Simulation summary

formula & space group & functional & remark & magnetic moment [μB per atom] \\
\hline
orthorhombic Np-Ru-Al compound NpRu6Al5 & Cmmm & r2SCAN & - & 0.13 \\
monoclinic lanthanum vanadium oxide LaV3O9 & P21/m & r2SCAN+D4 & - & 0.00 \\
tetragonal copper molybdenum oxide Cu2MoO4 & I41/amd & r2SCAN+U & - & 0.00 \\
trigonal potassium sodium chloride K2NaCl3 & P-3m1 & HSE06 & - & 0.00 \\
Ge3Te2Se & P-3m1 & r2SCAN+rVV10 & - & 0.00 \\
tetragonal SrLa4ON4 & I4 & HSE06 & - & 0.00 \\
orthorhombic molybdenum gallium germanide MoGaGe & Fdd2 & r2SCAN & - & 0.00 \\
Pb2Te3 & C2/c & r2SCAN+rVV10 & - & 0.00 \\
rhombohedral aluminium trifluoride & - & r2SCAN & - & 0.00 \\
cubic barium bismuth oxide & Pm-3m & PBEsol & - & 0.00 \\
tetragonal yttrium tin telluride Y5SnTe4 & I4/m & r2SCAN & - & 0.00 \\
tetragonal sodium indium aluminum telluride Na2InAlTe4 & I-4 & HSE06 & - & 0.00 \\
orthorhombic CuInSeS & I212121 & r2SCANh & - & 0.00 \\
rhombohedral mercury indium telluride HgIn2Te2 & R-3m & r2SCAN+rVV10 & - & 0.00 \\
orthorhombic copper zinc germanide Cu6Zn2Ge & Cmcm & r2SCAN & - & 0.00 \\
rhombohedral bismuth indium sulfide BiInS2 & R-3m & r2SCAN & - & 0.00 \\
rhombohedral BaSb3O6 & R-3 & r2SCAN & the magnetic order is undecided & 0.10 \\
tetragonal lanthanum cobalt nitride LaCoN3 & P4bm & r2SCAN & the magnetic order is undecided & 0.00 \\
orthorhombic magnesium zinc nitride Mg5ZnN4 & Pmmn & r2SCAN & - & 0.00 \\
cubic aluminum bismuth phosphide Al8BiP7 & F-43m & r2SCAN & - & 0.00 \\
trigonal germanium ditelluride & P-3m1 & r2SCAN+D4 & - & 0.00 \\
rhombohedral bismuth indium telluride BiInTe2 & R-3m & r2SCAN & - & 0.00 \\
orthorhombic strontium arsenide Sr3As4 & Fdd2 & HSE06 & - & 0.00 \\
thortveitite (scandium pyrosilicate) & C2/m & r2SCAN+rVV10 & - & 0.00 \\
orthorhombic Tm-Mg-Au compound TmMg3Au2 & Pmc21 & r2SCAN & 4f moments left out & 0.00 \\
orthorhombic Mn-Au compound MnAu5 & Pmmn & r2SCAN & - & 0.00 \\
rhombohedral magnesium aluminum oxide MgAl10O16 & R3m & r2SCAN & - & 0.00 \\
Rb2HfSi3O9 & P63/m & HSE06 & - & 0.00 \\
HgGa4As4S & Cm & HSE06 & - & 0.00 \\
orthorhombic magnesium metaborate & Pbcn & r2SCAN+rVV10 & - & 0.00 \\
monoclinic barium praseodymium vanadium oxide Ba2PrV3O11 & P21/c & r2SCAN+U & 4f moments left out & 0.00 \\
PbCo2(HPO3)3 & R3m & r2SCAN+U & - & 0.00 \\